| crystal | symmetry | theory | result |
|---|---|---|---|
| BaPb₃Te₄ | Cmmm | r2SCAN+rVV10 | electron effective mass along [100] 0.13 mₑ; m_e*[001] 0.15 mₑ; electron effective mass along b 0.57 mₑ |
| Fr2Rb3H5 | C2/m | r2SCAN+rVV10 | effective electron mass m*_e (∥ [101̄]) 0.47 mₑ; electron effective mass along b 0.49 mₑ; effective electron mass at 22° to the ab-plane normal 0.51 mₑ |
| Tl3IF2 | P21/m | r2SCAN+rVV10 | effective electron mass at 2° to the ab-plane normal 0.34 mₑ; electron effective mass in a direction tilted 2 degrees from the a axis 0.56 mₑ; electron effective mass along b 0.68 mₑ |
| Cs₂PuO₂Br₄ | C2/m | r2SCAN+rVV10 | electron effective mass along b 4.2 mₑ; m_e*[001] 19 mₑ |
| La₆Ga₁₁NbO₂₈ | C2 | r2SCAN | m_e*[001] 2.9 mₑ; electron effective mass along b 6.4 mₑ; electron effective mass m* parallel to the reciprocal axis a* 18 mₑ |
| gillespite-type CaCrSi₄O₁₀ | - | r2SCAN+U | m_e* in the ab plane 0.69 mₑ; m_e*[001] 0.66 mₑ |
| TlF4 | C2/m | r2SCAN+rVV10 | electron effective mass at 15° from the c axis 1.1 mₑ; electron effective mass perpendicular to that direction 0.64 mₑ |
| GaCr₃TiSe₈ | R3m | r2SCAN | m_e* in the ab plane 0.35 mₑ; m_e*[001] 6.9 mₑ |